Simulation summary

Measurements on In0.5Ga0.5P (alloy) find a band gap of 1.99 eV (13 K, direct). rVV10 predicts that InGaP2 (Cmmm) has a theoretical E_g of 0.93 eV.
HSE03 gives fcc Ir (Fm-3m) a density of states N(E) averaged over approximately E_F ± 0.2 eV of 0.769 states/eV per atom and an average v_F of 9.100 10⁵ m/s.
HSE gives PdTa2Te6 (C2/m) a theoretical E_g of 0.00 eV.
GGA-PBEsol gives the (1 1 0) surface of tetragonal Ni1 Ti1 Zr2 (P4mm, tetragonal) (t_film = 4.4 Å) a surface energy per unit area of 1.71 J/m².
PBEsol+D3(BJ) gives CdZnTe2 (Pmc21) (remark: doubtful: it includes the strain energy of another functional's geometry) a heat of formation of -0.26 eV atom⁻¹.
GW (G0W0@r2SCAN) predicts that a neutral vacant S site (site 2 of 6) in monoclinic ordered W0.25Mo0.75S1.5Te0.5 (Pm, monoclinic) (24-atom host supercell) has a theoretical maximum gap around the Fermi energy of 0.799 eV and a theoretical gap between the highest occupied and lowest unoccupied levels of 0.799 eV.
r²SCAN gives the (010) surface of LiMnF4 (P21/c) (7.0 Å film) a surface energy per unit area of 0.45 J/m².
LDA gives tetragonal Ce1 Co1 Ge1 H1 (P4/nmm, tetragonal) (remark: doubtful: it includes the strain energy of another functional's geometry) a heat of formation of -0.67 eV atom⁻¹.
HISS+SOC predicts that the (110) surface of VMo (Pm-3m) (10.7 Å film) has a theoretical E_g of 0.00 eV.
r2SCAN+SOC predicts that tetragonal Lu1 Pt2 Si2 (P4/nmm, tetragonal) has a density of states N(E) averaged over approximately E_F ± 0.4 eV of 0.424 states/eV per atom.
GGA-PBEsol predicts that a neutral Hf antisite on the Al site (next to 3 Al, 8 Co and 3 Hf) in trigonal Al2 Co3 Hf1 (P-3m1, trigonal) (36-atom host supercell) has a density of states N(E) averaged over approximately E_F ± 0.4 eV of 0.550 states/eV per atom, a spin polarization near E_F of 24.30 %, a net μ_spin per cell of 6.43 Bohr magnetons and a largest on-site spin moment of 0.474 Bohr magnetons.
GGA-PBEsol gives the (11-20) surface of rhombohedral ordered Ga0.8Al0.2P0.6As0.4 (R3m, rhombohedral) (t_film = 7.8 Å) a theoretical E_g of 1.05 eV.
HSE gives orthorhombic Al3 Pt1 Rh1 Ru1 (Amm2, orthorhombic) a density of states N(E) averaged over approximately E_F ± 0.2 eV of 0.152 states/eV per atom.
SCAN gives the (1 0 0) surface of monoclinic Pb3 Se2 Sn2 Te3 (C2/m, monoclinic) (t_film = 19.1 Å) (remark: doubtful: it includes the strain energy of another functional's geometry) a surface energy per unit area of 0.35 J/m².
r²SCAN gives the (0 1 0) surface of monoclinic Fe3 Si4 (C2/m, monoclinic) (t_film = 3.6 Å) a density of states N(E) averaged over approximately E_F ± 0.2 eV of 0.517 states/eV per atom, a spin polarization near E_F of -25.04 % and a largest on-site spin moment of 2.667 Bohr magnetons.
HSE predicts that a neutral vacant Ag site in tetragonal Ag2 Hg1 O4 (I4_1/a, tetragonal) (28-atom host supercell) has a theoretical gap between the highest occupied and lowest unoccupied levels of 0.749 eV, a net μ_spin per cell of 3 Bohr magnetons and a largest on-site spin moment of 0.625 Bohr magnetons.